Computed values

Mo3Si (space group Pm-3n, no. 223), random substitution of molybdenum by fluorine, 6.2 per 100 lattice sites, or 8% of the Mo sites by GGA-PBEsol (remark: many defects may have changed form on relaxing) => typical distance from F to the nearest F 2.74 Å, typical distance from F to the nearest Si 2.50 Å, typical distance from F to the nearest Mo 2.12 Å, typical distance from Si to the nearest Si 4.08 Å, typical distance from Si to the nearest Mo 2.61 Å, typical distance from Mo to the nearest Mo 2.43 Å